Calculated properties

Within r2SCAN, monoclinic Cu2HfGeS4 in Cm is found to have a net moment of 0.00 μB per atom.
Within VASP (PBEsol), Ga-doped Ge with a doping level of 10^20.44 cm⁻³ and a growth temperature of 800 °C is found to have a log10 of the holes per cm³ of 20.44, an acceptor level of 0.00790 eV and a log10 of the compensating charge per cm³ of 12.13.